crystal & space group & case & functional & remark & binding energy of interstitial O to the vacancy (positive if they attract, without zero-point energy) [eV] & binding energy of interstitial O to the vacancy (positive if they attract, with zero-point energy from r2SCAN) [eV] \\
\hline
V2AlC & P63/mmc & O trapped at a vacancy of Al, O next to 2 Al and 2 V & r²SCAN+rVV10 on rescaled r²SCAN geometries & not checked against measurements & 0.40 & 0.41 \\